Simulation summary

Formula, System, Method, Remark, Result
an O vacancy in amorphous In-Ga-Zn oxide (In:Ga:Zn = 2:3:1), "mean over 4 sites with 2 Ga + 1 Zn around the O site, Fermi level at the conduction band minimum, against ½O2", hybrid DFT (HSE06), a learned potential made the glass; not checked against measurements, formation energy (charge +2) 3.53 eV
reaction Ru(acac)2(CO)2(g) + 1/9 (CH3)3CNH2(g) → Ru(s) + Hacac(g) + 16/9 CH3CCH(g) + 2 CO2(g) + 1/9 HCN(g), "Hacac: acetylacetone (enol), acac: acetylacetonate", r2SCAN+rVV10//rev-vdW-DF2, "this method missed its lab check, putting depositions too far uphill", electronic reaction energy 3.98 eV; reaction free energy with each gas at 1 bar (200 °C) 0.86 eV; reaction free energy with each gas at 1 bar (300 °C) 0.27 eV; reaction free energy with each gas at 1 bar (400 °C) -0.31 eV
antipolar o-Hf0.5Zr0.5O2 (Pbca) with 6.25% La cation substitution compensated by 1.56% vacancies on the O sublattice, "polar-phase (111) in-plane lattice, ε∥ = +1%, this phase in its lowest-energy epitaxial orientation, single quasirandom Hf15Zr15La2O63 supercell", DFT (r2SCAN), not checked against measurements, energy relative to the polar Pca21 film -6.5 meV per formula unit
amorphous HfO2 with 6.7 OH per nm², "reaction O-H* + Hf(OtBu)4 → O-Hf(OtBu)3* + tBuOH (Hf(OtBu)4 = tetrakis(tert-butoxo)hafnium) at a full inhibitor layer of ethanol (bound by EtOH + OH* → C2H5O* + H2O; 5.9 per nm²), 1.19 nm² cell", HSE06-D3(BJ)//r2SCAN+rVV10, "not checked against measurements; a lower path may exist; crowded by its periodic images; from a constrained structure, not a true saddle; one patch of a glass that a learned potential made", activation barrier (from the adsorbed state) 5.82 eV